Compound & Space group & Method & ΔEf [eV/atom] \\
\hline
Pt₅B₂ & C2/c & r2SCAN & -0.22 \\
In₃Te & R3̄m & r²SCAN+rVV10 & -0.17 \\
Ca3LaCr2Ti2O12 & P1 & r²SCAN+U & -3.18 \\
AuSiP & R3m & rev-vdW-DF2 & -0.19 \\
SrY₄GeTe₅ & C2/m & HSE06 & -1.57 \\
MgCdTeSe & R3m & HSE06+D3 & -0.88 \\
Hf₆CN₅ & C2/m & r2SCAN & -1.79 \\
Bi₂ZnF₈ & C2/m & HSE06 & -2.45 \\
SrZnAsF & P4/nmm & HSE06 & -2.03 \\
HfCu₂ & P6/mmm & r2SCAN & -0.14 \\
Ba₄GaI₃ & P2/c & r²SCAN+rVV10 & -1.34 \\
K₄NaTa₅O₁₅ & Pmm2 & r²SCANh & -2.92 \\
Mg₃GaN & Pm3̄m & r2SCAN & -0.46 \\
Ti3Al2 & R-3m & r2SCAN & -0.35 \\
MoZn2Ga & P4/mmm & r2SCAN & -0.05 \\
Mg₃Al₂N₄ & C2/c & r²SCANh & -1.15 \\
BaCrN₂ & Cmce & r2SCAN & -0.97 \\
CaAg4Ga2 & P42/mnm & r2SCAN & -0.21 \\
Ga₂AlN₃ & Imm2 & r²SCANh & -0.99 \\
PbHo₃Te₂ & Immm & r²SCAN+rVV10 & -1.33 \\
kagome Fe₃Sn₂ & - & r2SCAN & 0.07 \\
LuCoGe & Pnma & r2SCAN & -0.64 \\
CuAl2S4 & Fd-3m & r2SCAN & -0.96 \\
chalcopyrite silver indium disulfide & I4̄2d & r²SCAN+rVV10 & -0.56 \\